Calculated properties

ScBCO, sheet; DFT-LDA (remark: doubtful); electron affinity: 4.48 eV
nickel dioxide, 2D sheet, biaxial strain ε_∥ = +3%; PW91; electron affinity: 6.95 eV
BiAgCl4, 2D sheet; DFT (PBE); electron affinity: 4.45 eV
GeSb2SeTe3, 2D sheet, biaxial strain ε_∥ = +4%; r2SCAN meta-GGA (remark: doubtful); electron affinity: 4.49 eV